compound	symmetry	system	theory	remark	result
Sc,Ta:HfO₂, orthorhombic Pbcn, 12.5% Sc + 12.5% Ta on cation sites	-	0 GPa, Hf₂₄Sc₄Ta₄O₆₄ quasirandom supercell, single configuration	r2SCAN+rVV10	-	effective CN of O 2.9; average first-shell bond length of O 2.066 Å
reaction Ni(acac)2(g) + 2 SiH3CH3(g) → NiSi2(s) + 2 CH3C(O)CHCCH2(g) + 2 HCHO(g) + 5 H2(g)	-	acac: acetylacetonate	RPBE//rev-vdW-DF2	this method missed its lab check, putting depositions too far uphill	electronic energy change of the reaction, ΔE 5.80 eV; free energy change of the reaction at 200 °C, 1 bar of each gas 0.94 eV; free energy change of the reaction at 300 °C, 1 bar of each gas 0.11 eV; free energy change of the reaction at 400 °C, 1 bar of each gas -0.74 eV
vapor-phase abstraction reaction of SiH₂I₂ with hydrogen atoms producing SiHI₂ and H₂	-	-	PBE0-D3(BJ)//ωB97X-D3(BJ)	the same calculation in ωB97M-V missed its lab check on activation energies	enthalpy of the doublet transition state relative to the separated reactants at 298 K -3.0 kJ mol⁻¹
clean (100)-oriented TiN surface	-	reaction RuCp2 → C10H9Ru* + H* (by C-H scission, with the H going to the surface's N; RuCp2 = bis(cyclopentadienyl)ruthenium) at a full inhibitor layer of trimethoxy(propyl)silane (bound by Si(nPr)(OMe)3 → SiC5H13O2* + CH3O*; 1.7 per nm²), less one molecule per cell,, in-plane cell area 1.78 nm², pressure of the gas 10 Pa	transition-state theory on optB88-vdW//r2SCAN+rVV10	not checked against measurements; the product can fall back, so it assumes a further step that takes 1 s; with estimated vibrations	log10 of the net turnover frequency in s⁻¹ at 150 °C, neglecting competing reactions -10.0; log10 of the net turnover frequency in s⁻¹ at 250 °C, neglecting competing reactions -10.4; log10 of the net turnover frequency in s⁻¹ at 350 °C, neglecting competing reactions -10.6
O at an interstitial site in the Σ9(114)[11̄0] symmetric tilt grain boundary of bcc W	-	0 K tensile test normal to the GB at fixed cross section, one O solute per 0.21 nm² of GB, bicrystal model with 34 sites, 4.5 Å smallest width and 13 Å GB spacing, elongation relative to the clean bicrystal, tension positive	r2SCAN meta-GGA	-	normal component of stress at 14.25% extension 27.7 GPa
a 2-atom Fe cluster on graphene	-	unreacted with the surface	rev-vdW-DF2	the same calculation in r2SCAN+rVV10 missed its lab check	energy of the heaped or upright form less the flat-lying form -0.40 eV
As7 Lu2 Ni12	P6̄	after r2SCAN structural relaxation	DFT (PBEsol)	-	mean Fermi velocity vF 1.99 ×10⁵ m/s
interstitial O at the coincidence interface of tetragonal MoSi2(110) with β-Si3N4(0001)	-	solute coverage 1 atom per 0.53 nm², 3:1 coincidence cell, 29.9° rotation, Si₃N₄ strained 3.1% and 2.8%	DFT (PBEsol)	the same calculation in r2SCAN missed its lab check; an idealized interface, with no sites tried inside the Si3N4; the fracture surfaces are metastable	change in ideal work of separation per segregant atom, Rice-Wang thermodynamic model, segregant on the MoSi₂ fracture surface (negative if embrittling) -0.79 eV